Simulation summary

According to HSE06 hybrid DFT, monoclinic HgVO$_2$(PO$_4$) (space group P2$_1$/c) has an enthalpy of formation of -1.9 eV per atom.